Computed values

[SevenNet-0 (machine-learned potential)] Y3In2N5 (Immm): mean atomic volume = 14.2 Å³ per atom
[hybrid DFT (HSE06)] FrAgSnF6 (P312): mean atomic volume = 23.1 Å³ per atom